When the band of the C-H stretch of CH bonded to two C and Pt (2 modes per cell) at the reacting site after the step Pt(MeCp)Me3 → C9H15Pt* + H* (Pt(MeCp)Me3 dissociates at a C-H bond of the ring's methyl) on bare Ir(111) (1.0 nm² cell) is calculated with rev-vdW-DF2 (remark: not checked against measurements; the product may have lower forms), the absolute IR intensity A per cell (E-field perpendicular to the surface) is 0.1 km/mol. We ran r2SCAN ΔSCF on r2SCAN+rVV10 geometries on a surface Hf atom (bonded to 6 O, and to O of the adsorbate; 1.1 Å below the adsorbate-free surface's top heavy atom) beside reacted SOCl2 (split into ClOS (on Hf and O) and Cl (on Hf)) on bare monoclinic-phase HfO2 (-111) substrate (surface coverage 0.76 nm⁻²) (remark: its lab check passed, but had no case like this; other products may be lower; less sure for a transition metal in a compound) and found that its EB(Hf 4f7/2) − EB(substrate Hf 4f7/2) is 0.24 eV, its initial-state component of the Hf 4f7/2 binding energy shift with respect to the substrate line is 0.16 eV and its final-state component of the Hf 4f7/2 CLS (referenced to the substrate line) is 0.08 eV. We ran PBEsol on r2SCAN geometries on dissolved Hf in NiSi2 (Fm-3m) (rich limits set by the pure elements or spontaneous vacancies, ignoring other compounds) (remark: the same calculation in r2SCAN missed its lab check; this route is in doubt) and found that its equilibrium activation energy for diffusion by the Ni vacancy mechanism, relative to its most stable site (Ni-rich limit) is 7.59 eV and its activation energy for Ni-vacancy-mediated diffusion at equilibrium under Si-rich conditions, referenced to the most stable site is 4.20 eV. When a Rh dopant on a N site in niobium nitride (P-6m2) is calculated with RPBE on r2SCAN geometries (remark: not checked against measurements), the Rh impurity formation energy, referenced to bulk Rh and N2 is 7.88 eV. We ran ωB97M-V//ωB97X-D3(BJ) on the gas-phase dissociation CoCp(vtms)⁺ → Co(vtms)⁺ (rearranged) + Cp (vtms: vinyltrimethylsilane) (remark: not checked against measurements; a ground state's spin is unsure) and found that its fragmentation energy at 0 K is 3.00 eV. We ran one-shot HSE06 on r2SCAN+rVV10 orbitals and geometries on a free-standing (111) film of 6 cation layers cut from monoclinic (P21/c) ZrO2 (bare, doped with 2 Gd for Zr and 1 O vacancy per 49 Å² cell, dopants in the middle layers) (remark: not checked against measurements; the k-mesh can miss a band edge; 4f levels left out) and found that its ionisation potential referenced to the higher of the two faces' vacuum levels is 7.86 eV, its IE (lower-E_vac face) is 7.61 eV, its electron affinity χ on the side with the higher vacuum level is 2.70 eV, its electron affinity χ at the face with the lower vacuum level is 2.45 eV and its calculated energy band gap (counting any surface states) is 5.16 eV. We ran r2SCAN+rVV10//rev-vdW-DF2 on bond scission in adsorbed CH3CCH yielding CH2CCH* + H* on the Si/Ti-terminated (131) plane of the C54 polymorph of TiSi2 (Miller indices for a < b < c) (remark: the same calculation in rev-vdW-DF2 missed its lab check) and found that its activation energy from the adsorbed reactant is 0.79 eV and its apparent activation energy relative to the gas-phase reactant is -2.19 eV. When the reaction O-SiH3* + iPrOH → O-SiH2(OiPr)* + H2 (co-reactant's ligand exchange; following O-H* + SiH3(NiPr2) → O-SiH3* + HNiPr2; the grafted Si is bonded to one O of the surface) on α-cristobalite SiO2(101) with 4.9 single silanols per nm² (1.63 nm² cell) is calculated with r2SCAN+rVV10, the slab HOMO energy vs. vacuum before reaction is -8.12 eV, the vacuum-referenced LUMO level of the slab prior to the reaction is -1.52 eV and the outward dipole moment of the cell at the transition state relative to the unreacted surface is 0.31 e Å. When a (001) superlattice of perovskite SrTiO3 and CaTiO3 (3 and 1 cation planes in turn, stress-free, space group Pmc21, pseudocubic axes a ≤ b) is calculated with DFT (PBEsol) (remark: the same calculation in r2SCAN+rVV10 missed its lab check; the cell is polar, so this may be a frozen ferroelectric's response; omits the quantum motion that keeps real SrTiO3 non-polar), the frequency of the soft mode polarized along a is 55 cm^-1, the ω_soft (E ∥ b) is 55 cm^-1, the wavenumber of the soft transverse optical phonon polarised along c is 47 cm^-1, the relative contribution of the soft mode to the lattice dielectric constant along a is 0.13, the fractional soft-mode contribution to ε_ion along b is 0.13 and the proportion of the ionic dielectric response along c arising from the soft phonon is 0.57. We ran HSE06 ΔSCF on r2SCAN geometries on an O atom (neighbours Zn at 1.96 Å (which has 5 O), Zn at 1.98 Å (3 O), Zn at 1.99 Å (5 O), Zn at 2.30 Å (5 O), Zn at 2.44 Å (5 O); 3.79 Å from the defect) at an O vacancy holding one H (charge -1; as H on metal; the missing O was bonded to 2 In and 2 Zn; nearest metals Zn at 2.0 Å, In at 2.0 Å, Zn at 2.2 Å, In at 2.4 Å and Zn at 3.1 Å) in amorphous In-Ga-Zn-O (In:Ga:Zn = 5:1:6) (remark: not checked against measurements; a learned potential made the glass; it may ionize in a larger cell; metals trap two of the electrons, and in HSE06 such forms are almost never as stable as charge +1; without the cell's charged background, about 0.2 eV higher per unit of positive charge) and found that its core-electron binding energy shift ΔCEBE of O 1s from the O mean in the defect-free film is -1.14 eV. We ran HSE06 hybrid DFT on the Mo-F pair (Mo_In–F_i) in c-indium oxide (charge +1, spin 1/2, on the In site with 6 O at a mean 2.19 Å, about C1 symmetry, nucleus: In with 6 O at 2.16 to 2.25 Å, 3.42 Å from the atom with the most spin) and found that its quadrupolar coupling constant CQ of ¹¹⁵In is 172 MHz, its η_EFG is 0.25, its integrated spin magnetization in the atom's Voronoi volume is 0.006 electrons, its s-orbital spin population in the atom's PAW sphere is 0.005 electrons and its integrated p spin density inside the atomic PAW sphere is 0.002 electrons. When a single Co adatom on the Mo(110) surface alloy with 25 at.% Au in the outermost layer is calculated with transition-state theory on r2SCAN+rVV10 (remark: not checked against measurements; functionals disagree on its spin; the added element's arrangement is assumed; the prefactor is assumed, and may be tenfold off), the exchange frequency per pathway with a surface atom at 25 °C is 1200 s⁻¹, the exchange frequency per pathway with a surface atom at 100 °C is 93000 s⁻¹, the exchange frequency per pathway with a surface atom at 250 °C is 1.3e+07 s⁻¹ and the exchange frequency per pathway with a surface atom at 400 °C is 2e+08 s⁻¹.